Computed values

Compound	System	Functional	WF [eV]
Al5NiRh2Ru2	thin (110)-oriented layer, roughly 8 Å in thickness, outermost Ru sites occupied by Ir	PBEsol	5.0